Simulation summary

formula & symmetry & theory & bulk elastic modulus [GPa] \\
\hline
Mo$_{3}$Te$_{2}$O$_{15}$ & Cc & DFT-r2SCAN & 73 \\
scandium cobalt germanide (Sc$_{2}$Co$_{3}$Ge) & P6$_{3}$/mmc & DFT-r2SCAN & 132 \\
strontium tungsten sulfide (Sr$_{4}$W$_{3}$S$_{7}$) & Fm-3m & DFT-r2SCAN & 58 \\
CuGaAl2Si2O10 & Pca21 & DFT-r2SCAN & 155 \\